DFT results

Task: estimate the HSE06 on r2SCAN+rVV10 geometries result for a freestanding anatase-phase (I41/amd) TiO2 nanosheet with (112) faces and 4 cation layers (adsorbate-free) (remark: not checked against measurements; these methods wrongly put other TiO2 phases below rutile).
Answer: energy with the rutile-structured bulk (P42/mnm) taken as zero 299.6 meV per cation and energy of the parent bulk crystal relative to bulk rutile (P42/mnm) -91.7 meV per cation

Task: estimate the RPBE ΔSCF on r2SCAN+rVV10 geometries result for a Si atom (bonded to 3 H and N) of intact adsorbed SiH3(NiPr2) on bare Ru(0001) (coverage 0.99 per nm²) (remark: not checked against measurements; at best metastable, as a reacted form is lower; the hole is probably overscreened in this small cell; a charge-transfer final state, so the main line may lie higher).
Answer: ΔBE(Si 2p3/2) vs. Si bonded to 3 H and N in SiH3(NiPr2)(g) (adsorbate-free surface work function added) -0.44 eV

Q: What does PW6B95-D3(BJ)//ωB97X-D3(BJ) (ωB97X-V for some structures) give for the gas-phase ligand exchange Ru(Me-amd)2(CO)2 + BH3 → RuH(Me-amd)(CO)2 + BH2N(C(CH3)(NCH3))(CH3) (Me-amd: N,N'-dimethylacetamidinate) (remark: not checked against measurements)?
A: The enthalpy change from reactants to products at 298 K is -90.2 kJ/mol.

Q: What does DD-r2SCAN give for a H interstitial complexed with a Mg dopant on a Ga site in beta-gallium sesquioxide (minimum-energy configuration at every charge state) (remark: the supercell may bias an open shell's anisotropy; not checked against measurements)?
A: The dE_f/dε_∥ ((001) biaxial strain, tension positive, charge state +1, E_F = E_VBM) is -107 meV/% and the dE^f/dε under [100] uniaxial tension, charge state +1, E_F = E_V is -46 meV/%.

Task: estimate the ωB97M-V/SMD//B3LYP-D4 with no outer waters result for the C3H6NO2 monoanion in an aqueous medium (singlet; ligand, in any protonation state: L-alaninate).
Answer: charge of the most negative donor atom in the intrinsic atomic orbital basis -0.79 e and most positive H atomic charge (IAO) 0.291 e

Q: What does ωB97M(2)//PBE0-D3(BJ) give for the gas-phase reaction Al(N(CH3)2)2(EtCp) → Al(cyclo[C(CH2CH2)CHCHCHCH])(N(CH3)2) + HN(CH3)2 (remark: the same calculation in ωB97M-V missed its lab check on main-group barriers; a bond opens before this saddle, over an unknown barrier)?
A: The activation enthalpy at 298 K (one step) is 162.6 kJ/mol.

Task: estimate the RPBE//rev-vdW-DF2 result for N2H4 adsorbed on Mo(110) with an Cl precoverage of 8.9 nm⁻² (1.12 nm² surface supercell) (remark: the same calculation in rev-vdW-DF2 missed its lab check on clean surfaces; the layer rearranges into a higher form than its reference, and a lower one may exist).
Answer: adsorption energy, with more negative values meaning stronger binding 0.76 eV and shift in adsorption energy vs. the clean surface (positive if weaker) 1.67 eV

Task: estimate the r2SCAN result for an O atom (neighbours In at 2.10 Å (which has 6 O), Zn at 2.17 Å (5 O), In at 2.29 Å (5 O), In at 2.35 Å (4 O); 2.88 Å from the defect) at an O vacancy (charge +1; the missing O was bonded to 2 In and 2 Zn; nearest metals In at 2.3 Å, In at 2.3 Å, Zn at 2.7 Å, Zn at 3.1 Å and In at 3.7 Å) in amorphous In-Ga-Zn oxide (In:Ga:Zn = 2:1:2) (remark: a learned potential made the glass; it may ionize in a larger cell; this form is never the stable one in HSE06).
Answer: s-orbital spin population in the atom's PAW sphere 0.008 electrons and p-orbital spin population in the atom's PAW sphere 0.039 electrons

Q: What does r2SCAN+rVV10 give for a wurtzite-type Al0.75Y0.25N(0001) capacitor with Nb-terminated NbN(111) electrodes at zero bias (film thickness: 8 cation planes, alloy order: zigzag minority-cation chains, electrodes: rock-salt NbN strained to the film, interfaces: abrupt, single domain, plane order: tail to head of P) (remark: not checked against measurements; the electrode is strained by up to 7.4%; an electrode reconstructed)?
A: The DOS(E_F) of cation plane 1 is 0.022 per eV per cation, the DOS(E_F) of cation plane 2 is 0.0015 per eV per cation, the DOS(E_F) of cation plane 3 is 0.00021 per eV per cation, the DOS(E_F) of cation plane 4 is 3e-05 per eV per cation, the DOS(E_F) of cation plane 5 is 6.6e-05 per eV per cation and the DOS(E_F) of cation plane 6 is 0.00042 per eV per cation.

Task: estimate the ωB97M-V//ωB97X-D3(BJ) result for the gas-phase dissociation ZnMe(CH2tBu)⁺ → Zn(CH2tBu)⁺ + CH3 (remark: not checked against measurements).
Answer: dissociation energy D_0 1.56 eV

Task: estimate the r2SCAN-D4//ωB97X-D3(BJ) result for the gas-phase dissociative ionization e⁻ + Mo(NtBu)2F2 → Mo(NtBu)F2 + NtBu⁺ (rearranged) + 2 e⁻ (remark: not checked against measurements; the double hybrid and the other functionals disagree).
Answer: reaction threshold energy from thermochemistry at 0 K 10.52 eV

Q: What does RPBE//rev-vdW-DF2 give for the reaction SiHCl2* → SiHCl* + Cl* on Si-terminated Mo3Si(110)?
A: The E_a from the adsorbed reactant is 0.21 eV.

Task: estimate the LAK on r2SCAN geometries result for an O atom (bonded to 2 In and 2 Ga at 1.94 to 2.31 Å) in a-InGaZnO4 (cooling rate 3 K/ps) (quenched sample no. 1, free of defects) (remark: such values missed their lab check; a learned potential made the glass).
Answer: nuclear quadrupole coupling constant C_Q of ¹⁷O 3.95 MHz

Q: What does ωB97M-V//ωB97X-D3(BJ) give for gaseous GeCl?
A: The GS spin multiplicity is 2.

Q: What does PBEsol on HSE06 geometries give for C on O's site with added H (charge +4; spin moment 1 μB; 1.6 Å into the amorphous InGaZn4O7 from the interface; nearest its centre are C at 1.5 Å, H at 1.5 Å and Zn at 1.7 Å) in a stack of amorphous InGaZn4O7 with an amorphous Al2O3 overlayer (remark: atoms' shifts narrowly missed their lab check; one small model of the interface; includes a wider rearrangement of the stack; a lower structure may be missing)?
A: The change in initial-state O 1s binding energy caused by the defect at one atom 3.6 Å from its centre is 1.07 eV, the change in initial-state O 1s binding energy caused by the defect at one atom 4.0 Å from its centre is 1.35 eV, the change in initial-state Zn 2p binding energy caused by the defect at one atom 4.2 Å from its centre is 0.89 eV, the change in initial-state O 1s binding energy caused by the defect at one atom 4.3 Å from its centre is 0.65 eV and the change in initial-state Zn 2p binding energy caused by the defect at one atom 4.4 Å from its centre is 1.22 eV.

Q: What does HSE06 give for interstitial C in alpha-quartz SiO2 (P3221) (net spin 1 μB at charge +1 and 0 μB at charge 0) (remark: one charge is never the lowest (negative U); the same atoms are lower as another defect; such values missed their lab check)?
A: The emission bandwidth at 0 K for electron capture by a center of charge +1 is 0.74 eV and the luminescence band width at 0 K for capture of a hole by the defect with charge 0 is 0.69 eV.